Calculated properties

Hf2Si2O5N2 with an amorphous structure, reaction Hf-O + NH3 → Hf-NH2 + H-O of one molecule with one Hf-O bond, at one 2.03 Å bond picked as typical, with the attacked Hf bonded to 5 O and 1 N, and the leaving O to 1 Si and 2 Hf at angles of 84° and 131° to the bond, in the product; r2SCAN+rVV10 (remark: a learned potential made the glass; other bonds change too; the attacked bond doesn't fully break); Hf–O distance (attacked atom to leaving atom): 2.17 Å; d(Hf–N) between the attacked atom and the N from the molecule: 2.37 Å; distance between the N of the molecule and the transferred H: 3.70 Å; O···H distance (leaving atom to transferred atom): 1.01 Å